Computed values

Calculations on Co_2 cluster on Ge(100)-(2×1) with H on both dimer atoms, one apiece (lowest energy found, reactions with the surface allowed) with HSE06+D3(BJ)//r2SCAN+rVV10 (remark: the same calculation in r2SCAN+rVV10 missed its lab check; it reacts with the surface, and a lower structure may well be missing) yield a cohesive energy per atom of the adsorbed cluster, including its bonding to the surface, vs. free atoms (positive = bound) of 2.33 eV. Calculations on a cluster of 6 Re atoms on the clean rutile TiO2(110) surface (putative global minimum, unreacted with the surface) with HSE06+D3(BJ)//r2SCAN+rVV10 (remark: the same calculation in r2SCAN+rVV10 missed its lab check; the program warned about an electronic state; depends on the slab's thickness) yield a cohesive energy per atom of the adsorbed cluster, including its bonding to the surface, vs. free atoms (positive = bound) of 4.72 eV. Calculations on Mn5 adsorbed on clean wurtzite ZnO(10-10) (putative global minimum, unreacted with the surface) with r2SCAN+rVV10 (remark: this method missed its lab check; the flat form isn't level) yield a cohesive energy per atom of the adsorbed cluster, including its bonding to the surface, vs. free atoms (positive = bound) of 2.62 eV. Calculations on a 5-atom Co cluster on monolayer MoTe2 (lowest form found, unreacted with the surface) with r2SCAN+rVV10 (remark: this method missed its lab check; an atom lies within the surface; rests on an intact structure that is metastable against reacting with the surface) yield a cohesive energy per atom of the adsorbed cluster, including its bonding to the surface, vs. free atoms (positive = bound) of 2.89 eV.